PbClBr(110) surface (Pnma), 3.9 Å slab by PBEsol => theoretical E_g (direct) 2.999 eV
IrCo4(110) surface (I4/m), 7.9 Å slab by r2SCAN => surface energy σ 2.52 J/m2